dimerized Si(100) slab (2×1 reconstruction, one terminal H per dimer atom), band of the Si-H stretch of SiH bonded to three Si (one mode per cell) at the reacting site before the step Si-H* + Hf(NEtMe)4 → Si-NEtMe* + HfH(NEtMe)3, simulation cell of 1.2 nm²
functional: rev-vdW-DF2
remark: not checked against measurements
IR intensity per cell with the field normal to the surface: 17 km/mol

amorphous SiO2 with a surface OH density of 4.1 nm⁻², band of the Si-O stretch of OH bonded to Si (mixed with the motion of the slab's own bonds; the lower in wavenumber of 2 such; one mode per cell) at the reacting site before the step O-SiHCl2* + H2O → O-SiHCl(OH)* + HCl (earlier: SiHCl3 binds at O-H and loses Cl as HCl), simulation cell of 1.5 nm²
functional: PBEsol
remark: not checked against measurements; one small patch, and a learned potential made the glass; rough, from few k-points
sum of the two in-plane components of the infrared intensity per cell: 420 km/mol